DFT results

CCSD(T)//ωB97X-D3(BJ) run on the gas-phase dissociation SbMe2(iPr) → SbMe2 + iPr (remark: not checked against measurements) finished: BDE(0 K) = 2.28 eV
RPBE//rev-vdW-DF2 run on decomposition of surface-bound CH3C(O)2CHC(CH3)O to surface-bound CH3C(O)2CHC(CH2)O and hydrogen adatom on Mo(111) finished: activation energy (Ea) relative to the adsorbed reactant state = 0.24 eV
RPBE ΔSCF on r2SCAN+rVV10 geometries run on bare Pnma-NiSi(010) (shortest cell edge along b), C atom (in C3H5O; bonded to 2 H and 2 C) of reacted EtCOOH (split into C3H5O (on Ni and Si) and OH (on Si)), coverage 0.89 per nm² (remark: its lab check passed, but had no case like this; the thin slab distorts; the surface is metastable, as it has a lower form; other products may be lower) finished: binding energy of the C 1s photoemission line (zero at the Fermi level, calibrated using one measured line) = 284.40 eV
transition-state theory on rev-vdW-DF2//r2SCAN+rVV10 run on bare copper(111), RuO4 adsorbed on a full inhibitor layer of diethyl sulfide (bound by Et2S → C4H9S* + ½ H2; 2.7 per nm²), 1.48 nm² cell (remark: not checked against measurements; the inhibitors move aside, over an unknown barrier; with estimated vibrations) finished: activation energy of non-dissociative desorption at 250 °C (Arrhenius) = 2.63 eV, base-10 logarithm of the rate constant for desorption of the intact molecule in s⁻¹ at 150 °C = -14.4, base-10 logarithm of the rate constant for desorption of the intact molecule in s⁻¹ at 250 °C = -8.4, base-10 logarithm of the rate constant for desorption of the intact molecule in s⁻¹ at 350 °C = -4.3
RPBE on rescaled PBEsol geometries run on ruthenium (Ru) [P63/mmc], step along the [-12-10] direction, of the type produced by an offcut toward (0001), on the (10-11)-oriented surface, unreconstructed, terrace ending in a close pair of planes, one layer high, from the vicinal (20-23) surface with terraces 10.8 Å wide, lowest-energy edge termination in PBEsol, whose least coordinated atom is Ru with 7 neighbours (remark: the same calculation in r2SCAN+rVV10 missed its lab check; depends on the convention for the terraces' area, here their perpendicular projection) finished: step formation energy E_step per unit cell along the step = 309 meV, step energy per unit length = 113.3 meV/Å
scalar-relativistic PBE0 run on isolated neutral Zn–Lu diatomic system, lowest electronic state found, relative to the separate atoms (remark: not checked against measurements) finished: interaction energy at a separation of 1.4 Å = 27.33 eV, interaction energy at a separation of 1.5 Å = 18.52 eV, interaction energy at a separation of 1.6 Å = 12.76 eV, interaction energy at a separation of 1.8 Å = 6.256 eV, interaction energy at a separation of 2 Å = 3.107 eV, interaction energy at a separation of 2.2 Å = 1.344 eV
PBE0-D3(BJ)//ωB97X-D3(BJ) run on gas-phase reaction WF6 + SiH3OSiOSiH3 → W(SiF(OSiH3)2)F5, second reactant: a molecular model of a twofold Si, which is a silylene; surface modeled: silica (remark: not checked against measurements) finished: enthalpy of the singlet transition state relative to the separated reactants at 298 K = -4.8 kJ mol⁻¹
scalar-relativistic Hartree-Fock run on an isolated pair of neutral Sr and Ru atoms, lowest electronic state found, relative to the separate atoms (remark: not checked against measurements) finished: interaction energy at a separation of 0.3 Å = 10135.6 eV, interaction energy at a separation of 0.35 Å = 6845.4 eV, interaction energy at a separation of 0.45 Å = 3438.0 eV, interaction energy at a separation of 0.5 Å = 2461.8 eV, interaction energy at a separation of 0.6 Å = 1373.6 eV, interaction energy at a separation of 0.7 Å = 828.0 eV
B3LYP-D4/C-PCM run on Si–N bond scission by aqueous HF/HCl in the SiN_x model cluster Si(NH2)2(OH)-NHSiH3, 3 further explicit waters, etchant at 1 mol/L, its parts already together, associative path (remark: this method missed its lab check; probably overstates the barrier, as another protonated group would leave first; ωB97M-V's Si-N barriers are far below those from measured etch rates) finished: Gibbs energy change at 25 °C on going from the structure at the foot of the ωB97M-V barrier to the one at its top = 45.4 kJ mol⁻¹
r2SCAN+rVV10 run on OH-terminated α-cristobalite SiO2(101) with 4.9 single Si-OH groups per nm², loss peak (mostly the O-H stretch of OH bonded to Si; the lower in wavenumber of 2 such) in the infrared difference spectrum (after less before, reacting groups only, field normal to the surface, 20 cm-1 line width) of the step O-SiH2I* + H2O → O-SiH2(OH)* + HI (earlier: SiH2I2 binds at O-H and loses I as HI), 1.6 nm² cell (remark: not checked against measurements; the product may have lower forms) finished: loss of infrared intensity per cell, expressed as that of a single line of equal height = 130 km/mol
r2SCAN-D4/SMD//B3LYP-D4 run on the aqueous reaction Si(CH3)3(OSi(OH)3) + H2O2 → Si(CH3)3(OOH) + Si(OH)4, undissociated molecules at 1 mol/L in pure water, no explicit solvent (remark: checked against only a few measurements) finished: ΔG_rxn at 25 °C = 15.0 kJ mol⁻¹
ωB97M-V//ωB97X-D3(BJ) run on gas-phase dissociative electron attachment e⁻ + AsHMe2 → AsMe2 + H⁻ (remark: not checked against measurements) finished: thermochemical threshold at 0 K = 2.27 eV
r2SCAN meta-GGA run on amorphous oxide of In and Ga in the atomic ratio 2:1, In atom (bonded to 6 O at 2.16 to 2.31 Å), defect-free, quenched sample 1 (remark: such values missed their lab check, which had only other elements; a learned potential made the glass) finished: ¹¹⁵In NMR quadrupolar coupling parameter C_Q = -93 MHz, asymmetry parameter η of the electric field gradient tensor = 0.64
r2SCAN-D4//ωB97X-D3(BJ) run on the gas-phase dissociative electron attachment e⁻ + InMe(NHMe) → InMe + NHMe⁻ (remark: not checked against measurements) finished: thermochemical threshold at 0 K = 1.07 eV
rev-vdW-DF2 run on Zr5Al4 [P63/mcm] (remark: not checked against measurements) finished: temperature-dependent free energy of formation evaluated at 200 °C in the harmonic approximation = -0.408 eV atom⁻¹, temperature-dependent free energy of formation evaluated at 300 °C in the harmonic approximation = -0.404 eV atom⁻¹, temperature-dependent free energy of formation evaluated at 400 °C in the harmonic approximation = -0.400 eV atom⁻¹
optB88-vdW//rev-vdW-DF2 run on HF on F/Rh(111) at an F precoverage of 13.9 atoms/nm², 1.01 nm² cell (remark: the same calculation in rev-vdW-DF2 missed its lab check on clean surfaces; an adsorbed state may be short-lived) finished: adsorption energy (negative values indicate binding) = 0.10 eV, adsorption energy relative to that on the clean surface (positive = destabilized) = 0.31 eV
HSE06 hybrid DFT run on LiIrIn2 [Fm-3m], r2SCAN structure finished: ⟨vF⟩ = 11.3 ×10⁵ m/s
ωB97X-D3(BJ) run on gaseous RhFCl2⁺, quartet, cation of: dichlorofluororhodium (remark: a ground state's spin is unsure) finished: ZPVE = 0.129 eV
CCSD(T)//ωB97X-D3(BJ) run on gaseous IrO(OH), name: hydroxooxoiridium (remark: not checked against measurements) finished: vertical IP = 9.72 eV, adiabatic IE = 9.75 eV, VEA = 1.16 eV, EA_ad = 1.88 eV, anion vertical electron detachment energy (VEDE) = 2.18 eV
B2GP-PLYP-D3(BJ)//ωB97X-D3(BJ) run on gaseous SiMe(OEt)3, name: triethoxy(methyl)silane (remark: not checked against measurements) finished: vertical IP = 9.85 eV, adiabatic IE = 9.36 eV
ωB97X-D3(BJ) run on transition state of the gas-phase reaction HfCpCl3 + SiF(OH)(OSiH3)2 → Hf(OSiF(OSiH3)2)CpCl2 + HCl, singlet path; second reactant: a molecular model of a silanol beside a fluoride; surface modeled: silica finished: magnitude of the imaginary wavenumber = 325 cm-1, sum of Hirshfeld charges on the atoms of the first reactant = 0.18 e
PBEsol (partly with r2SCAN force constants) + T-matrix and Boltzmann transport run on 4H-silicon carbide [P63mc], yttrium replacing carbon (Y_C), 4H polytype, quasi-cubic (k) C site, charge +2, 1 unpaired electron, Y relaxed off the site, no free-carrier scattering, 1e20 defects/cm³, averaged over directions (remark: the same calculation in r2SCAN missed its lab check on dopants that give free carriers; leaves out scattering by the defect's spin or reorientation; from a small supercell, whose images affect the defect strongly) finished: LTC at 300 K with the defect modelled solely by its mass difference ΔM = 171 W/mK
ωB97M-V//ωB97X-D3(BJ) run on gas-phase dissociative ionization e⁻ + ZnMe(SiMe3) → ZnMe + SiMe3⁺ + 2 e⁻ (remark: not checked against measurements) finished: thermochemical threshold at 0 K = 9.01 eV
r2SCAN+rVV10 run on Pt_4/ZrN(100) (clean surface), lowest flat-lying form finished: shortest intracluster Pt–Pt distance = 2.56 Å, shortest distance to a surface Zr atom = 2.60 Å, Q_Bader of the cluster = -2.98 e, ms of the cluster (Hirshfeld, net) = 0.0 Bohr magnetons, cluster adhesion energy referenced to the unrelaxed gas-phase cluster in its supported shape (positive means bound) = 14.83 eV
a collision-limit estimate on CCSD(T)//PBE0-D3(BJ) run on gas-phase reaction PH → P + H (remark: not checked against measurements) finished: log10 of the upper-bound first-order rate constant (s⁻¹) in the high-pressure limit at 200 °C = -17.3, log10 of the upper-bound first-order rate constant (s⁻¹) in the high-pressure limit at 300 °C = -11.7, log10 of the upper-bound first-order rate constant (s⁻¹) in the high-pressure limit at 400 °C = -7.7
RPBE//rev-vdW-DF2 run on the reaction TiF3* → TiF2* + F* on Si-terminated C49-TiSi2(021) (axes a < c < b) (remark: this method puts whole depositions too far uphill; the surface itself rearranges) finished: energy change of the surface reaction, each species adsorbed on its own = 0.12 eV
HSE06-D3//r2SCAN+rVV10 run on hexafluorobutadiene adsorbed on AlN(0001), with NH2 on three in four of the top Al atoms and NH3 on the rest, coverage 1.00 per nm², reacted: split into C4HF5 (with H from the surface, on N) and F (unbound), 1 C-F bond opened (remark: not checked against measurements; the slab has an unscreened polarization field; other products may be lower) finished: reactive chemisorption energy, gas-phase reference (negative = exothermic) = -2.31 eV
transition-state theory with Eckart tunneling on ωB97M-V//ωB97X-D3(BJ) run on the gas-phase ligand exchange Rh(CH2CHCHCH2)Cp + AlCl3 → Rh(CH2CHCHCH2)Cl + AlCpCl2 (remark: not checked against measurements; in ωB97M-V at 300 °C it's limited by the products' separation, so only an upper bound; overstated, as the saddle lies below the reactants) finished: log₁₀[k∞(100 °C)/(cm³ molec⁻¹ s⁻¹)] = -28.7, log₁₀[k∞(200 °C)/(cm³ molec⁻¹ s⁻¹)] = -24.3, log₁₀[k∞(300 °C)/(cm³ molec⁻¹ s⁻¹)] = -21.5, log₁₀[k∞(400 °C)/(cm³ molec⁻¹ s⁻¹)] = -19.5
transition-state theory on r2SCAN+rVV10 run on bare tungsten(110), reaction Hf(NMe2)4 → C8H23HfN4* + H* (by C-H scission; Hf(NMe2)4 = tetrakis(dimethylamido)hafnium) at a full inhibitor layer of acetic acid (bound by AcOH → C2H3O2* + ½ H2; 7.4 per nm²), less one molecule per cell,, 1.48 nm² cell, gas at 10 Pa (remark: not checked against measurements; a product has no bond to the surface, and might desorb; assumes that the H is carried off; with estimated vibrations) finished: log10 of net reaction events per site per second at 150 °C, disregarding competing reactions = -25.2, log10 of net reaction events per site per second at 250 °C, disregarding competing reactions = -21.7, log10 of net reaction events per site per second at 350 °C, disregarding competing reactions = -19.3
ωB97X-D3(BJ) run on gaseous TaO⁺, triplet, cation of: tantalum monoxide finished: charge on the Ta atom from Hirshfeld population analysis (HPA) = 1.23 e, charge on the O atom from Hirshfeld population analysis (HPA) = -0.23 e, unpaired spin population on tantalum from Hirshfeld analysis = 2.03, unpaired spin population on oxygen from Hirshfeld analysis = -0.03
r2SCAN-D4/SMD//B3LYP-D4 run on Si-Sn bond breaking by HF(aq) in SiGeSn modeled as a SiF3-SnH3 cluster, 3 further explicit waters, etchant at 1 mol/L, associative path (remark: this method missed its lab check; the change with temperature is unreliable) finished: log10 of the pseudo-first-order Eyring rate constant per bond in s⁻¹ at 80 °C and 1 mol/L etchant = 4.9
optB88-vdW//rev-vdW-DF2 run on dissociation of adsorbed AlCl2F into adsorbed AlClF and Cl on the Al/Ni-terminated NiAl(110) surface (remark: this method puts whole depositions too far uphill) finished: energy change of the surface reaction, each species adsorbed on its own = 0.34 eV